Simulation summary

PBEsol predicts that Hg₂Nb₃Zr₃ [P321] (m/n superlattice, m = 3, n = 3) has an atomic volume of 19.4 Å³ per atom.
MS2 gives a sheet of CoTe₂ (2L, θ = 0°, Te aligned over a deeper Te atom) a mean density of states in a window of roughly ±0.2 eV centred on EF of 0.417 states/eV per atom.
rev-vdW-DF2 gives a sheet of GeSb₂S₄ (remark: doubtful) an electron affinity (EA) of 5.15 eV.
LDA gives a sheet of PtClBr (bilayer, parallel stacking, Br over Br) (remark: doubtful) an electron work function of 5.56 eV.
BLYP predicts that a sheet of InS (remark: doubtful: it includes the strain energy of another functional's geometry) has a ΔEf of -0.55 eV atom⁻¹.
PBE predicts that Al₂Fe₄WV [P4/mmm] (m/n superlattice, m = 1, n = 1) (remark: doubtful) has a mean density of states in a window of roughly ±0.4 eV centred on EF of 0.573 states/eV per atom and a spin polarization P close to the Fermi level of 41.29 %.
PBEsol predicts that Cd₂SSe [P-4m2] has a calculated density of 5.266 g/cm³, a mean nearest-neighbour distance of 2.561 angstrom, a lattice parameter a of 4.217 angstrom, a unit cell dimension c of 5.956 angstrom and a mean nearest-neighbour (NN) distance of selenium for a coordination number of 4 of 2.624 angstrom.
r2SCAN predicts that TiHfSi₂ [P2₁/m] has a calculated density of 7.376 g/cm³, a mean nearest-neighbour distance of 2.524 angstrom, a lattice parameter a of 5.120 angstrom, a unit cell dimension b of 3.699 angstrom, a unit cell dimension c of 6.718 angstrom and a lattice angle β of the conventional cell of 90.95 deg.
LAK gives a sheet of GaSe (two layers, turned 180°, Se over a hollow) an electron affinity (EA) of 3.48 eV.
AM05 gives TiZr [P-6m2] (m/n superlattice, m = 1, n = 1) a mean density of states in a window of roughly ±0.4 eV centred on EF of 1.212 states/eV per atom.
PET-OMAD-S+D3(BJ) (machine-learned potential) gives a sheet of ZnSnSe₂ (bilayer, parallel stacking, Se over Se) an adhesion energy between the two layers of 0.362 J m-2.
PBE+D3(BJ) predicts that a sheet of BiScSe₂Te (two monolayers stacked with a 180° twist, tellurium above deeper-lying selenium) has a lattice parameter a of 4.039 angstrom, a mean nearest-neighbour distance of 2.830 angstrom, a geometric thickness (center to center of the outermost atoms) of 16.68 angstrom and a center-to-center interlayer distance of 9.822 angstrom.
PET-OMat-S (machine-learned potential) predicts that VMgAs₂ [P6₃/mmc] has an elastic constant C44 of 54.41 GPa, a Poisson's ratio (Voigt–Reuss–Hill average) of 0.278, a longitudinal wave velocity of the polycrystalline aggregate of 4.938 km/s, a shear sound speed (polycrystalline) of 2.739 km/s and a Debye temperature derived from elastic moduli of 346.5 K.
PBEsol predicts that alpha-PbCsCl₃ has a ΔEf of -1.54 eV atom⁻¹.
PBEsol predicts that Ni₂FeMn [I-4m2] (remark: not the ground state) has a lattice parameter a of 3.473 angstrom, a unit cell dimension c of 6.805 angstrom, a calculated density of 9.230 g/cm³, a mean nearest-neighbour distance of 2.431 angstrom and a mean nearest-neighbour (NN) distance of iron for a coordination number of 12 of 2.439 angstrom.
LAK gives GeSnSSe [P4/mmm] an atomic volume of 25.5 Å³ per atom.
PBE+D3(BJ) gives a sheet of MgI2 (two layers, parallel, I over I) a lattice parameter a of 4.121 angstrom, a mean nearest-neighbour distance of 2.914 angstrom, a geometric thickness (center to center of the outermost atoms) of 10.88 angstrom and a center-to-center interlayer distance of 7.518 angstrom.
PBE+D3(BJ) predicts that a sheet of PtSe2 has an IP of 5.65 eV.
revPBE predicts that WMoO₆ [R-3m] (m/n superlattice, m = 2, n = 2) has a ΔEf of -1.96 eV atom⁻¹.
LDA gives Tl₂Sr [P6₃/mmc] a mean density of states in a window of roughly ±0.4 eV centred on EF of 0.298 states/eV per atom.
PET-OMAD-S (machine-learned potential) gives Pt₂SrBaAs₂ [P-3m1] (m/n superlattice, m = 1, n = 1) an atomic volume of 24.3 Å³ per atom.
MACE-MPA-0 (machine-learned potential) gives Ta₂AgKO₆ [P4/mmm] (m/n superlattice, m = 2, n = 2) a ΔEf of -2.48 eV atom⁻¹.
r2SCAN predicts that YLaO₃ [P3m1] has a theoretical band gap of 4.46 eV.
PET-OMAD-S+D3(BJ) (machine-learned potential) predicts that Al₂Tl₂SSe₃ [P3m1] has a ΔEf of -0.38 eV atom⁻¹.